DFT results

AbC AbC-stacked parallel bilayer of CdI2-structured ZnBr2 on ZrSe2, stacking listed bottom to top, anions in uppercase, layers strained to a common in-plane lattice constant; HSE06 on r2SCAN+rVV10 geometries (remark: not checked against measurements); absolute Γ-point VBM position (referenced to the vacuum above): -6.044 eV; proportion of the valence-band-edge state localised in layer 1 from the bottom: 100 %; proportion of the valence-band-edge state localised in layer 2 from the bottom: 0.00 %; E_CBM(M) − E_vac (top side): -4.952 eV; layer-projected weight of the conduction band minimum (CBM) on layer 1 from the bottom: 99 %; layer-projected weight of the conduction band minimum (CBM) on layer 2 from the bottom: 1 %
bilayer of GaSe-type Ga2SSe (S-Ga-Ga-Se from the bottom) in AbbA CaaC stacking, stacking listed bottom to top, anions in uppercase; rev-vdW-DF2 (remark: not checked against measurements); valence band maximum with respect to the top-surface vacuum level: -5.630 eV; CB edge position vs. top vacuum level: -4.053 eV